First-principles data

rev-vdW-DF2 run on YZrInGa [F-43m] finished: mean density of states in a window of roughly ±0.2 eV centred on EF = 1.192 states/eV per atom, Fermi velocity averaged over the Fermi surface = 2.967 10⁵ m/s
LDA (VWN) run on ZrGe2 [Cmcm] finished: mean density of states in a window of roughly ±0.2 eV centred on EF = 0.274 states/eV per atom